Calculated properties

a free-standing (001) film of 6 cation layers cut from polar orthorhombic (Pca21) ZrO2, polar axis c, 1×2 cell, with 2 × (OH⁻ added on the positive face and H⁺ added on the negative face), doped with 2 Gd for Zr and 1 O vacancy per 53 Å² cell, dopants in the outermost cation layer at the polarization's positive face / r²SCAN on r²SCAN+rVV10 geometries (remark: the same calculation in r2SCAN+rVV10 missed its lab check; includes a lasting rearrangement of the host; the doped film is only metastable with the dopants in the middle; includes a rearrangement of a face with the dopants in the middle) / segregation energy relative to the film center (negative if favorable) -0.217 eV per Gd